Calculated properties

| crystal | symmetry | functional | colour CIELAB (L*) | colour CIELAB (a*) | colour CIELAB (b*) | colour CIELAB (C*) |
|---|---|---|---|---|---|---|
| Pb2Sn3Se6 | C2/m, no. 12 | r2SCAN+rVV10 | 73 | -1 | -1 | 2 |
| Sr2Cu2Ga3 | C2/m, no. 12 | r2SCAN | 80 | -1 | 14 | 14 |
| W5Ir6Pt | Immm, no. 71 | r2SCAN | 83 | -1 | 3 | 3 |
| GaSb4Te7 | P-3m1 | r2SCAN+rVV10 | 86 | -1 | -4 | 4 |
| Ca2PtAg | P21/m | r2SCAN | 78 | -1 | 11 | 11 |
| Hf4C2Se | R-3m, no. 166 | r2SCAN | 72 | 3 | 10 | 10 |
| Pd5Pt4Ge4 | I4/m, no. 87 | r2SCAN | 79 | 1 | 5 | 5 |
| Ba2AuGe3 | Fmmm, no. 69 | r2SCAN | 72 | 0.00 | 4 | 4 |
| Y3Mg3CuZnAl | P-6, no. 174 | r2SCAN | 85 | -1 | 9 | 9 |
| ZrNiBC | P4/nmm | r2SCAN | 75 | 2 | 1 | 3 |
| HfZr2Se4 | C2/m, no. 12 | r2SCAN | 58 | 13 | -2 | 13 |
| Ca2NiGe | R3m | r2SCAN+rVV10 | 74 | 10 | 3 | 10 |
| Sr3Ni2As3 | Cmcm | r2SCAN | 71 | -2 | 16 | 16 |
| Cu2HgSnTeSe3 | Cm, no. 8 | r2SCAN+rVV10 | 62 | -1 | 2 | 2 |
| CaCu6Al6 | Immm | r2SCAN | 81 | 1 | 0.00 | 1 |
| Nb4Ru5In | P4/mmm, no. 123 | r2SCAN | 80 | -1 | -2 | 2 |